When FeCo5Zn2 (I4/mmm, No. 139) is calculated with DFT-r2SCAN, the formation energy from the elements is -0.05 eV/atom. We ran MS2 on Ba2CdO3 (I4/mmm, No. 139) (remark: doubtful: it includes the strain energy of another functional's geometry) and found that its formation energy from the elements is -1.95 eV/atom.